Compound, System, Functional, Remark, Result
Al(CH3)F* → AlF* + CH3* on Al-terminated γ-TiAl(110), -, r2SCAN+rVV10//rev-vdW-DF2, this method puts whole depositions too far uphill; the slab's lower magnetic state isn't used, "reaction energy E_rxn, non-interacting separate adsorbates 0.68 eV"
amorphous SiO2, "reaction Si-O + CH3OH → Si-OCH3 + H-O of one molecule with one Si-O bond, at one 1.62 Å bond picked for a low product, with the attacked Si bonded to 4 O, and the leaving O to 2 Si at an angle of 143° to the bond, in the product", r2SCAN+rVV10, a learned potential made the glass, Bader atomic charge Q of the attacked silicon centre 3.25 e; partial charge (Bader) on the leaving O -1.46 e; Bader charge on the O atom of the molecule -1.40 e; partial charge (Bader) on the transferred H 0.66 e
fluorine-on-oxygen substitutional defect in amorphous indium-gallium-zinc oxide (In:Ga:Zn molar ratio of 2:1:1), "at an O site originally bonded to Zn at 1.99 Å, Zn at 2.02 Å, In at 2.15 Å, In at 2.17 Å", r²SCAN, a learned potential made the glass; not checked against measurements; one site in one model; in a larger cell the conduction band may take its electrons; includes a lasting rearrangement of the glass, (1+/1-) defect level below the bottom of the conduction band -0.44 eV
"short-circuited Al/BaTiO3/Al heterostructure (tetragonal P4mm film, all layers (001)-oriented)", "17 cation planes thick, ending in BaO, fcc Al strained to fit the film, abrupt single-domain model", LDA on r2SCAN+rVV10 geometries, "the same calculation in r2SCAN+rVV10 missed its lab check; an electrode reconstructed; sensitive to spin; carriers spilled into the film in r2SCAN+rVV10, so barriers and fields reflect a pinned band edge, not the interface; rough, as the potential in the film isn't linear; includes any change in the interface's bonding", n-type Schottky barrier for P away from the electrode relative to P toward it 0.01 eV
amorphous indium zinc oxide with an atomic In:Zn ratio of 1:5, "O atom (neighbours Zn at 1.90 Å (which has 3 O), Zn at 1.92 Å (4 O), Zn at 2.01 Å (4 O), Zn at 2.04 Å (4 O); 2.4 Å from the defect) at an O vacancy (charge +2; the missing O was bonded to 4 Zn; nearest metals Zn at 1.9 Å, Zn at 2.3 Å, Zn at 2.3 Å, Zn at 2.6 Å and Zn at 3.1 Å)", LAK ΔSCF on r2SCAN geometries, "not checked against measurements; a learned potential made the glass; without the cell's charged background, about 0.2 eV higher per unit of positive charge", O 1s core-level shift (CLS) from the mean O binding energy in the pristine film -0.05 eV
gas-phase reaction Cu(hfac)2 → Cu(CF3C(O)CHCO)(hfac) + CF3, hfac: hexafluoroacetylacetonate, ωB97M(2)//PBE0-D3(BJ), not checked against measurements, Δ_rH(298 K) 270.5 kJ mol⁻¹
clean Rh(111) surface, "C atom (bonded to H and 2 C, and to Rh of the surface; one of 2 alike) of intact adsorbed thiophene, coverage 1.01 per nm²", PBEsol ΔSCF on r2SCAN+rVV10 geometries, "not checked against measurements; at best metastable, as a reacted form is lower", "core-level C 1s binding-energy shift (relative to C bonded to H and 2 C in gaseous thiophene, after adding the adsorbate-free surface's work function) -0.64 eV"
As substituting for one Co atom at a depth of 4.1 Å in Al/Co-terminated CoAl(110), -, BEEF-vdW on rescaled rev-vdW-DF2 geometries, the same calculation in rev-vdW-DF2 missed its lab check on pure metals, "substitution energy of As for Co (As referenced to gas-phase AsH3 minus 3/2 H2, Co to ferromagnetic bulk Co) 2.36 eV"
gas-phase reaction SbF → Sb + F, -, a collision-limit estimate on r2SCAN-D4//PBE0-D3(BJ), not checked against measurements, log₁₀ of the upper-bound high-pressure-limit rate coefficient in s⁻¹ at 200 °C -30.1; log₁₀ of the upper-bound high-pressure-limit rate coefficient in s⁻¹ at 300 °C -22.2; log₁₀ of the upper-bound high-pressure-limit rate coefficient in s⁻¹ at 400 °C -16.7
"zinc blende Zn0.67Mg0.33O doped with Y on 8.33% of cation sites, charge-compensated by cation vacancies on 4.17% of cation sites", "stress-free, one quasi-random Zn26Mg16Y4O48 cell", r2SCAN+rVV10, not checked against measurements, cell length a 4.573 Å
cleavage of the Si–C bond in Si(OH)3-CH(SiH3)2 (model cluster for SiC or SiCO) by aqueous OH⁻, "3 further explicit waters, etchant at 1 mol/L, associative path", PBE0-D3(BJ)/SMD//B3LYP-D4, this method missed its lab check, "overall free-energy barrier ΔG‡ (25 °C, largest climb from the reactants or any earlier minimum) 80.8 kJ mol⁻¹; log10(k_Eyring/s⁻¹) per bond at 25 °C with 1 mol/L etchant -1.4"
one excess Rh atom in hydrogenated a-SiN at 20 at.% H, "charge +1, mean over cells", r²SCAN, the glass is a bond-switching model, "QTAIM charge of Rh at the start of migration -0.21 e; total magnetization at the starting point of the migration path 0 Bohr magnetons; closest-atom distance from Rh at the starting site for migration 1.55 Å; deformation energy of the glass, initial site of the hop 3.98 eV"
pair of neutral Co and Ir atoms in vacuum, "lowest electronic state found, spin-unrestricted", scalar-relativistic r2SCAN, -, number of spin-up minus spin-down electrons with the atoms 0.35 Å apart 0.00; number of spin-up minus spin-down electrons with the atoms 0.4 Å apart 0.00; number of spin-up minus spin-down electrons with the atoms 0.45 Å apart 0.00; number of spin-up minus spin-down electrons with the atoms 0.5 Å apart 2; number of spin-up minus spin-down electrons with the atoms 0.7 Å apart 2; number of spin-up minus spin-down electrons with the atoms 0.8 Å apart 2
Al2O3, "recoiling Al atom, corundum structure, bonded to 6 O, 190-atom cell at 0 K, kicked along [0.57 0.43 -1 -0.31], 3° from pointing at a bonded neighbour, on a line that passes 0.1 Å from the O atom 1.9 Å ahead", r2SCAN molecular dynamics, -, maximum kinetic energy of any atom other than the PKA at a recoil energy of 11.9 eV 6.0 eV; maximum kinetic energy of any atom other than the PKA at a recoil energy of 17.2 eV 9.5 eV; maximum kinetic energy of any atom other than the PKA at a recoil energy of 20.6 eV 11.9 eV; maximum kinetic energy of any atom other than the PKA at a recoil energy of 24.8 eV 14.9 eV; maximum kinetic energy of any atom other than the PKA at a recoil energy of 29.7 eV 18.6 eV; maximum kinetic energy of any atom other than the PKA at a recoil energy of 35.7 eV 23.2 eV
the reaction (CH3)3CNH2* → (CH3)3CNH* + H* on Si-terminated Mo5Si3(110), -, rev-vdW-DF2, -, "d(N–H) at the transition state for the bond being cleaved 1.46 Å; ν_imag of the transition state (magnitude, slab frozen) 1200 cm^-1; Q_ads^TS (Bader, net) -0.27 e; ΔE_ZPE‡ for the forward reaction -0.17 eV"
"slab model of the monoclinic ZrO2 (111) surface (P21/c, free-standing, 5 cation layers)", with 1 NH3 taken up on each face per 49 Å² cell, r2SCAN+rVV10, not checked against measurements, mean bond distance from surface O to its 4 nearest-neighbor cations 2.22 Å; ⟨q_Bader⟩ of surface O_4c -1.35 e